* HfAl2O5 with an amorphous structure, reaction Hf-O + HCl → Hf-Cl + H-O of one molecule with one Hf-O bond, at one 2.11 Å bond picked as typical, with the attacked Hf bonded to 7 O, and the leaving O to 2 Al and 1 Hf at angles of 100° and 101° to the bond, in the product: r2SCAN+rVV10 (remark: a learned potential made the glass; other bonds change too; the molecule falls apart with no barrier; the attacked bond doesn't fully break) Bader charge on the attacked Hf atom 2.61 e, AIM charge on the departing oxygen atom -1.48 e, partial charge (Bader) on the molecule's Cl -0.77 e, q_Bader(transferred H) 0.64 e
* amorphous HfSiO4, reaction Hf-O + HBr → Hf-Br + H-O of one molecule with one Hf-O bond, at one 1.95 Å bond picked for a low product, with the attacked Hf bonded to 6 O, and the leaving O to 2 Hf at an angle of 107° to the bond, in the product: r2SCAN+rVV10 (remark: a learned potential made the glass; other bonds change too; the molecule splits at another bond first; the attacked bond doesn't fully break) Bader charge on the attacked Hf atom 2.58 e, AIM charge on the departing oxygen atom -1.32 e, partial charge (Bader) on the molecule's Br -0.62 e, q_Bader(transferred H) 0.67 e